DFT results

Task: estimate the r2SCAN+rVV10 result for the etch step (*Ge)2(*GeH)Ge(SH) + HF(g) + H2O(g) → (*Ge)2GeF(SH) + *GeH2 + H2O(g) (HF breaking the Ge-Ge dimer bond, with H2O as the proton's relay) on germanium (100)-(2×1) whose dimers each hold one SH and one hydrogen, with all SH on the same side of the row (at a site where one Ge atom starts bonded to S at 2.26, Ge at 2.45, Ge at 2.46, Ge at 2.50 Å, 1.28 nm² cell).
Answer: equilibrium length of the newly formed Ge-F bond in the optimized product structure 1.78 Å and equilibrium length of the newly formed Ge-H bond in the optimized product structure 1.52 Å

Q: What does r2SCAN+rVV10 give for the etch step F(g) → F (on the site's own Ge), with the surface's Ge-F parted, and Si-F formed (the first reaction of F• near the Ge-Si back bond of (*Si)GeF3; once the site has reacted with 2 F2) on Si0.5Ge0.5(100)-2×1 capped with one F per dimer atom (at a site where one Ge atom starts bonded to F at 1.70, F at 1.74, F at 1.75, Si at 2.38 Å, 1.22 nm² cell) (remark: its electronic state is in doubt; one random arrangement of the alloy)?
A: The equilibrium length of the newly formed Ge-F bond in the optimized product structure is 1.70 Å.